First-principles data

r²SCAN gives single-layer GeTe with the SnS-type structure (nonpolar reference, at the polar phase's lattice) (remark: not checked against measurements; the gap closes, so it's sensitive to the k-mesh) an energy difference ΔE relative to the polar phase of 178.79 meV per 4-atom cell.
r2SCAN+rVV10 gives an SnS-type monolayer of SiGeSe2 (Si and Se above, Ge and Se below) (in a form that is relaxed from a start with the two planes slid opposite ways, and the metals close together between the chalcogens, on the polar form's lattice) (remark: not checked against measurements; the gap closes away from the polar form, so it's sensitive to the k-mesh) an energy difference ΔE relative to the polar phase of -304.21 meV per 4-atom cell.